DFT results

We ran rev-vdW-DF2 on the reaction Ir(MeCp)(chd)* → Ir(MeCp)* + chd* on Ir(111) precovered with 5.6 NH per nm² (1.61 nm² cell, chd: 1,3-cyclohexadiene) (remark: this method missed its lab check on clean surfaces' barriers; the layer has a lower arrangement that the search missed; the search may have missed a lower arrangement of the layer; a lower path, on which other bonds change too, may exist; the clean surface's value is doubtful; DFT didn't follow the whole path; it binds differently on the clean surface) and found that its ΔETS relative to the clean surface (gas-phase reference for both) is 0.70 eV.

When *MoBr4 → *MoBr3 + *Br on CH3*-precovered Mo(110), 7.1 CH3* nm⁻² (simulation cell of 1.12 nm² in the surface plane) is calculated with RPBE//rev-vdW-DF2 (remark: the clean surface's value is doubtful), the ΔETS relative to the clean surface (gas-phase reference for both) is 5.83 eV.

When RhCl(PF3)2* → Rh(PF3)2* + Cl* on Rh(211) precovered with 5.6 Al/nm² (simulation cell of 1.78 nm² in the surface plane) is calculated with RPBE//rev-vdW-DF2 (remark: the clean surface's value is doubtful), the ΔETS relative to the clean surface (gas-phase reference for both) is 0.03 eV.

When the reaction Ru(CH2CHCHCH2)(PhEt)* + O* → Ru(CH2CHCHCH)(PhEt)* + OH* on Ru(0001) precovered with 7.5 O per nm² (1.59 nm² cell, PhEt: ethylbenzene) is calculated with r²SCAN+rVV10//rev-vdW-DF2 (remark: the same calculation in rev-vdW-DF2 missed its lab check on clean surfaces' barriers; the barrier may be far too high, as the path may not begin at the reactant's lowest pose; the clean surface's cell may differ in width), the ΔETS relative to the clean surface (gas-phase reference for both) is 2.12 eV.

When the surface reaction Si3H8(ads) → SiH3SiHSiH3(ads) + H(ads) on Co/Si-terminated CoSi(100) initially covered with CO at 3.4 per nm² (simulation cell of 1.17 nm² in the surface plane) is calculated with r²SCAN+rVV10//rev-vdW-DF2 (remark: the same calculation in rev-vdW-DF2 missed its lab check on clean surfaces' barriers; the barrier may be too low, as DFT didn't follow the whole path; the slab's lower magnetic state isn't used; the clean surface's value is doubtful), the ΔETS relative to the clean surface (gas-phase reference for both) is 1.06 eV.